First-principles data

When Si at the Al position (Si_Al) in Al1 Sb1 is calculated with DFT-HSE06 (remark: a charge may not be stable; this method missed its lab check on levels), the ZPL energy for hole capture by the 0 charge state is 1.42 eV, the relaxation energy for hole capture in charge state 0 is 0.15 eV, the average phonon energy ⟨ħω⟩ for hole trapping at a defect of charge 0 is 30 meV, the lower-bound Huang-Rhys factor for capture of a hole by the defect with charge 0 is 5.0, the classical NMP hole-capture barrier (initial charge state 0) is 2.73 eV and the Eem (radiative h⁺ capture, initial charge 0) is 1.28 eV. We ran RPA@PBEsol//r2SCAN+rVV10 on SiMe3(OMe) adsorbed on TiN(111), with a full layer of NH in the places of the next N (coverage 1.08 per nm², intact) (remark: not checked against measurements; an idealized termination) and found that its adsorption energy, defined as E(adsorbate/surface) − E(surface) − E(free adsorbate) is -0.41 eV. We ran rev-vdW-DF2//r2SCAN+rVV10 on the reaction C6H6N* + H* → aniline at a full inhibitor layer of aniline (bound by aniline + OH* → C6H6N* + H2O; 4.2 per nm²) on OH-terminated amorphous HfO2 (6.7 OH nm⁻²) (1.19 nm² supercell) (remark: r2SCAN+rVV10 missed its lab check on layers' densities and losses; a higher saddle may lie on the way; an unconfirmed saddle; one patch of a glass that a learned potential made) and found that its Ea is 0.63 eV. We ran optB88-vdW//rev-vdW-DF2 on the dissociation of adsorbed CH3CH2CH3 into adsorbed CH3CH2CH2 and H on Ir(211) (remark: the same calculation in rev-vdW-DF2 missed its lab check) and found that its ETS − EIS, with the adsorbed reactant as initial state is 0.38 eV and its transition-state level on the energy profile, with the gas-phase reactant as zero is -0.19 eV. When an In atom (neighbours O at 2.05, 2.14, 2.19, 2.22, 2.25 and 2.36 Å; nearest metal Zn at 3.01 Å; 2.95 Å from the defect) at interstitial H (charge +1; as a hydroxyl; nearest metals Zn at 2.4 Å, Zn at 2.6 Å, Zn at 2.9 Å, In at 2.9 Å and In at 3.4 Å) in amorphous oxide with a metal composition of In:Ga:Zn = 1:1:2 is calculated with HSE06 ΔSCF on r2SCAN geometries (remark: not checked against measurements; a learned potential made the glass; without the cell's charged background, about 0.2 eV higher per unit of positive charge), the ΔEB(In 3d) with respect to the pristine-film In average is 0.26 eV. When Cd on Re's site at the I2 stacking fault on (0001) in Re (space group P63/mmc) is calculated with RPBE on r2SCAN geometries (remark: not checked against measurements; the reference site may not be converged), the E_seg at the site nearest the fault plane, negative for binding is -0.042 eV and the minimum segregation energy among sites near the fault, negative if attractive is -0.058 eV. We ran transition-state theory on rev-vdW-DF2//r2SCAN+rVV10 on the reaction C4H4N* + H2 → pyrrole + H* at a full inhibitor layer of pyrrole (bound by pyrrole → C4H4N* + ½ H2; 4.6 per nm²) on bare Mo(110) slab (1.54 nm² slab cell, gas phase at 10 Pa) (remark: r2SCAN+rVV10 missed its lab check on layers' densities and losses; a higher saddle may lie on the way) and found that its Arrhenius activation energy of the surface reaction starting from the adsorbed state at 250 °C is 0.67 eV, its log10 of the rate constant from the adsorbed state in s⁻¹ at 250 °C is 4.5, its decadic logarithm of the reverse reaction rate constant, k in s⁻¹, at 250 °C is 3.9 and its decadic logarithm of the reaction probability per incident molecule at 250 °C is -8.4. We ran DFT (LDA) on the rutile modification of TiO2 ((100) film strained 25% of the way to the lattice of WO2, space group Pnnm, the ideal rutile cell's axes, single domain at 0 K and fixed strain) (remark: the same calculation in r2SCAN+rVV10 missed its lab check; undoped rutile TiO2 comes out much too soft) and found that its relative permittivity normal to the film between −1 and +1 MV/cm is 143, its out-of-plane ΔP at 1 MV/cm is 12.60 μC/cm2 and its capacitive energy density at 1 MV/cm (E ⊥ film plane) is 6.04 J/cm³.